| Formula | Case | Functional | Remark | Result |
|---|---|---|---|---|
| gas-phase reaction Sn(NMe2)(OiPr)3 → Sn(OiPr)3 + NMe2 | - | PBE0-D3(BJ) | not checked against measurements | bond-breaking enthalpy at 298 K 229.9 kJ/mol; reaction entropy change at 298 K, 1 bar 190 J/(mol K) |
| the gas-phase reaction InCl2(NHiPr) → InCl2 + NHiPr | - | ωB97M-V//PBE0-D3(BJ) in PySCF | not checked against measurements | bond-breaking enthalpy at 298 K 263.7 kJ/mol |
| gas-phase reaction MoCl(NH2)4 → Mo(NH2)4 + Cl | - | PBE0-D3(BJ) | - | bond-breaking enthalpy at 298 K 338.3 kJ/mol; reaction entropy change at 298 K, 1 bar 115 J/(mol K) |
| gas-phase reaction Ni(iPrCp)2 → Ni(iPrCp) + iPrCp | - | ωB97M-V//PBE0-D3(BJ) | not checked against measurements | bond-breaking enthalpy at 298 K 340.6 kJ/mol; ΔrG (298 K, 1 bar) 277 kJ/mol; ΔrG (500 K, 1 bar) 233 kJ/mol; ΔrG (700 K, 1 bar) 188 kJ/mol |
| gas-phase reaction GaF3(PMe3) → GaF3 + PMe3 | - | r²SCAN-D4//PBE0-D3(BJ) | this method missed its lab check | bond-breaking enthalpy at 298 K 168.2 kJ/mol |
| gas-phase reaction B(nPr)3 → B(nPr)2 + nPr | - | r²SCAN-D4//PBE0-D3(BJ) | not checked against measurements | bond-breaking enthalpy at 298 K 377.4 kJ/mol |
| gas-phase reaction In(iPr-amd) → In + iPr-amd | iPr-amd: N,N'-diisopropylacetamidinato | ωB97M-V//PBE0-D3(BJ) | not checked against measurements; spin-orbit coupling is treated only roughly | bond-breaking enthalpy at 298 K 316.1 kJ/mol; ΔrG (298 K, 1 bar) 277 kJ/mol; ΔrG (500 K, 1 bar) 249 kJ/mol; ΔrG (700 K, 1 bar) 221 kJ/mol |
| gas-phase reaction GaCl2(OH) → GaCl2 + OH | - | PBE0-D3(BJ) | not checked against measurements | bond-breaking enthalpy at 298 K 398.7 kJ/mol; reaction entropy change at 298 K, 1 bar 151 J/(mol K) |
| gas-phase reaction SnF4(py) → SnF4 + pyridine | py: pyridine | ωB97M-V//PBE0-D3(BJ) | not checked against measurements | bond-breaking enthalpy at 298 K 124.5 kJ/mol; ΔrG (298 K, 1 bar) 79 kJ/mol; ΔrG (500 K, 1 bar) 46 kJ/mol; ΔrG (700 K, 1 bar) 14 kJ/mol |
| gas-phase reaction W(NtBu)2Br2 → W(NtBu)2Br + Br | - | ωB97M-V//PBE0-D3(BJ) | - | bond-breaking enthalpy at 298 K 363.7 kJ/mol; ΔrG (298 K, 1 bar) 316 kJ/mol; ΔrG (500 K, 1 bar) 283 kJ/mol; ΔrG (700 K, 1 bar) 249 kJ/mol |
| gas-phase reaction SnH2Et2 → SnH2Et + Et | - | ωB97M-V//PBE0-D3(BJ) | - | bond-breaking enthalpy at 298 K 269.6 kJ/mol; ΔrG (298 K, 1 bar) 212 kJ/mol; ΔrG (500 K, 1 bar) 172 kJ/mol; ΔrG (700 K, 1 bar) 132 kJ/mol |
| gas-phase reaction Ag(hfac)(SMe2) → Ag(hfac) + Me2S | hfac: hexafluoroacetylacetonato | ωB97M-V//PBE0-D3(BJ) | not checked against measurements | bond-breaking enthalpy at 298 K 110.6 kJ/mol; ΔrG (298 K, 1 bar) 64 kJ/mol; ΔrG (500 K, 1 bar) 29 kJ/mol; ΔrG (700 K, 1 bar) -6 kJ/mol |
| gas-phase reaction Mg(NCO)2 → Mg(NCO) + NCO | - | PBE0-D3(BJ) | not checked against measurements | bond-breaking enthalpy at 298 K 444.6 kJ/mol; reaction entropy change at 298 K, 1 bar 164 J/(mol K) |
| the gas-phase reaction W(CO)5(CNMe) → W(CO)4(CNMe) + CO | CNMe: methyl isocyanide | CCSD(T)//PBE0-D3(BJ) | - | bond-breaking enthalpy at 298 K 180.8 kJ/mol |
| gas-phase reaction Ta(CF3)Cl4 → TaCl4 + CF3 | - | PBE0-D3(BJ) | - | bond-breaking enthalpy at 298 K 187.8 kJ/mol; reaction entropy change at 298 K, 1 bar 180 J/(mol K) |
| gas-phase reaction Cu(hfac)(py) → Cu(hfac) + pyridine | hfac: hexafluoroacetylacetonato, py: pyridine | ωB97M(2)//PBE0-D3(BJ) | this method missed its lab check | bond-breaking enthalpy at 298 K 166.9 kJ/mol |
| gas-phase reaction SeCl(OiPr) → SeCl + OiPr | - | r²SCAN-D4//PBE0-D3(BJ) | not checked against measurements | bond-breaking enthalpy at 298 K 224.0 kJ/mol |
| gas-phase reaction Si(NEt2)4 → Si(NEt2)3 + NEt2 | - | ωB97M-V//PBE0-D3(BJ) | not checked against measurements | bond-breaking enthalpy at 298 K 423.4 kJ/mol; ΔrG (298 K, 1 bar) 348 kJ/mol; ΔrG (500 K, 1 bar) 299 kJ/mol; ΔrG (700 K, 1 bar) 253 kJ/mol |
| the gas-phase reaction AlH2(tBu) → AlH2 + tBu | - | CCSD(T)//PBE0-D3(BJ) | not checked against measurements | bond-breaking enthalpy at 298 K 288.2 kJ/mol |
| gas-phase reaction GeMe2Cl2 → GeMeCl2 + Me | - | ωB97M-V//PBE0-D3(BJ) | - | bond-breaking enthalpy at 298 K 330.6 kJ/mol; ΔrG (298 K, 1 bar) 280 kJ/mol; ΔrG (500 K, 1 bar) 246 kJ/mol; ΔrG (700 K, 1 bar) 212 kJ/mol |
| the gas-phase reaction SnEt → Sn + Et | - | r²SCAN-D4//PBE0-D3(BJ) | spin-orbit coupling is treated only roughly | bond-breaking enthalpy at 298 K 158.8 kJ/mol |
| the gas-phase reaction InH2(OSiMe3) → InH2 + OSiMe3 | - | r²SCAN-D4//PBE0-D3(BJ) | not checked against measurements | bond-breaking enthalpy at 298 K 381.1 kJ/mol |
| gas-phase reaction Zr(OtBu)4 → Zr(OtBu)3 + OtBu | - | PBE0-D3(BJ) | not checked against measurements | bond-breaking enthalpy at 298 K 467.5 kJ/mol; reaction entropy change at 298 K, 1 bar 184 J/(mol K) |
| the gas-phase reaction AsMe2(hmds) → AsMe2 + hmds | hmds: bis(trimethylsilyl)amido | CCSD(T)//PBE0-D3(BJ) | not checked against measurements | bond-breaking enthalpy at 298 K 298.6 kJ/mol |